crystal	space group	system	method	remark	net spin on the atom (in its Voronoi cell) [electrons]
diamond cubic Si	Fd-3m	Mn on Si's site, charge +1, spin 1, about Td symmetry, nucleus: Si with 4 Si at 2.35 to 2.36 Å, 3.88 Å from the atom with the most spin, mean of 12 alike	r2SCAN on HSE06 geometries	may be spin-contaminated	-0.012